Calculations on IrNbSi [No. 216] with GGA-PBEsol yield an E_f of -0.74 eV/atom.
Calculations on Ag₂Ga₂STe₃ [No. 156] with rVV10 yield an E_f of -0.06 eV/atom.
Calculations on Li₂MgTe₄Th [No. 10] with HSE yield an E_f of -1.20 eV/atom.
With DFT-LDA, we obtain for AlNbO4 [Cmmm] (remark: doubtful: it includes the strain energy of another functional's geometry) an E_f of -3.16 eV/atom.
With MACE-MPA-0 (machine-learned potential), we obtain for AgScSn [No. 186] an E_f of -0.47 eV/atom.
Calculations on FeGaLa₂O₆ [No. 148] with r2SCAN+rVV10 (remark: not the ground state) yield an E_f of -2.93 eV/atom.
With HSE, we obtain for Sr2Ag3 [Immm] (remark: doubtful: it relaxed to a cell whose proportions differ from the given one's by over 8%) an E_f of -0.25 eV/atom.
With r2SCAN+SOC, we obtain for InB3AsSb3 [P3m1] an E_f of 0.28 eV/atom.
Calculations on copper germanide [No. 221] with r²SCAN yield an E_f of 0.04 eV/atom.
Calculations on Al₂AsO₈Ta [No. 65] with SevenNet-l3i5 (machine-learned potential) yield an E_f of -2.37 eV/atom.
With HSE, we obtain for AlAsGaIn₂Sb₃ [No. 1] an E_f of -0.28 eV/atom.
Calculations on AsIn₅NP₃ [No. 160] with HSE (remark: doubtful: it includes the strain energy of another functional's geometry) yield an E_f of -0.12 eV/atom.
With MACE-MPA-0 (machine-learned potential), we obtain for K3P [P63/mmc] an E_f of -0.22 eV/atom.
Calculations on tin sesquiselenide [No. 164] with r2SCAN+rVV10 yield an E_f of -0.43 eV/atom.
Calculations on Ni₂Sn [No. 129] with SCAN+rVV10 yield an E_f of -0.11 eV/atom.
Calculations on Nb₆TaZn [No. 200] with HSE yield an E_f of -0.01 eV/atom.
Calculations on Ag₂SrY [No. 123] with HSE (remark: doubtful: it includes the strain energy of another functional's geometry) yield an E_f of -0.27 eV/atom.
With HSE, we obtain for HfTiAg2 [P4mm] an E_f of -0.05 eV/atom.
Calculations on ZnMnSn [P4/nmm] with GGA-PBEsol (remark: not the ground state) yield an E_f of 0.02 eV/atom.
With GGA-PBEsol, we obtain for InLuRu₂Y₂ [No. 139] an E_f of -0.41 eV/atom.
With GGA-PBEsol, we obtain for B₇P₄Sb₃ [No. 160] an E_f of 0.06 eV/atom.
With r²SCAN, we obtain for Al₂BaTe₄ [No. 66] an E_f of -1.09 eV/atom.
With SG4, we obtain for CaGeSi [No. 74] an E_f of -0.39 eV/atom.
With r2SCAN+D3(BJ), we obtain for CsRbK2OI2 [I4mm] an E_f of -1.66 eV/atom.
Calculations on FeIr₇ [No. 225] with SCAN (remark: not the ground state; doubtful: it includes the strain energy of another functional's geometry) yield an E_f of -0.05 eV/atom.
With r2SCAN-L, we obtain for Ta6WPt [I4/mmm] an E_f of -0.19 eV/atom.
With DFT-LDA, we obtain for Au₂LaMgZn₂ [No. 164] an E_f of -0.57 eV/atom.
Calculations on Al₃Ru [No. 129] with PET-OMat-S (machine-learned potential) yield an E_f of -0.43 eV/atom.
Calculations on BIn₂N₅Y₂ [No. 166] with PET-OMAD-S (machine-learned potential) yield an E_f of -0.30 eV/atom.
With GGA-PBEsol, we obtain for GeO₂Sr [No. 59] an E_f of -2.12 eV/atom.
With DFT-LDA, we obtain for AlCu₂Ir [No. 216] an E_f of -0.29 eV/atom.
With r2SCAN+rVV10, we obtain for CsNi₂O₄Rb₃ [No. 38] (remark: doubtful: it includes the strain energy of another functional's geometry) an E_f of -1.32 eV/atom.